formula	space group	system	functional	remark	result
tetragonal CoNiAl2	P4/mmm	-	PBEsol+DMFT	-	largest lasting moment of a d shell in the paramagnet 0.220 μB; largest instantaneous moment of a d shell 1.328 μB; mass enhancement of the quasiparticles 1.335
tetragonal CaPdPtGa2	I-4m2	in the CaPdCuGa2 lattice	PBEsol+DMFT	-	largest lasting moment of a d shell in the paramagnet 0.000 μB; largest instantaneous moment of a d shell 0.679 μB; mass enhancement of the quasiparticles 1.005
orthorhombic HfMo2N2	Immm	-	PBEsol+DMFT	-	largest lasting moment of a d shell in the paramagnet 0.132 μB; largest instantaneous moment of a d shell 1.724 μB; mass enhancement of the quasiparticles 1.159
cubic Ag3VTe4	P-43m	-	PBEsol+DMFT	-	largest lasting moment of a d shell in the paramagnet 0.158 μB; largest instantaneous moment of a d shell 1.858 μB
trigonal NiCuAl2	P3m1	-	PBEsol+DMFT	-	largest lasting moment of a d shell in the paramagnet 0.081 μB; largest instantaneous moment of a d shell 0.955 μB; mass enhancement of the quasiparticles 1.224
orthorhombic TaW3Nb2	Cmm2	in the TaW3Mo2 lattice	PBEsol+DMFT	-	largest lasting moment of a d shell in the paramagnet 0.111 μB; largest instantaneous moment of a d shell 1.727 μB; mass enhancement of the quasiparticles 1.046
orthorhombic CaMg2VO4	Cmmm	-	PBEsol+DMFT	not the ground state	largest lasting moment of a d shell in the paramagnet 2.912 μB; largest instantaneous moment of a d shell 2.989 μB
orthorhombic Zr4RuCu	Cmmm	-	PBEsol+DMFT	-	largest lasting moment of a d shell in the paramagnet 0.100 μB; largest instantaneous moment of a d shell 1.475 μB; mass enhancement of the quasiparticles 1.027
FeB-type TiSi	Pnma	-	PBEsol+DMFT	-	largest lasting moment of a d shell in the paramagnet 0.056 μB; largest instantaneous moment of a d shell 1.639 μB; mass enhancement of the quasiparticles 1.137
tetragonal CuMnSb	P4/nmm	-	PBEsol+DMFT	-	largest lasting moment of a d shell in the paramagnet 2.587 μB; largest instantaneous moment of a d shell 3.001 μB
cubic VGaF3	Pm-3m	-	PBEsol+DMFT	-	largest lasting moment of a d shell in the paramagnet 2.948 μB; largest instantaneous moment of a d shell 2.990 μB
monoclinic YNi	P2_1/m	-	PBEsol+DMFT	-	largest lasting moment of a d shell in the paramagnet 0.042 μB; largest instantaneous moment of a d shell 0.995 μB; mass enhancement of the quasiparticles 1.118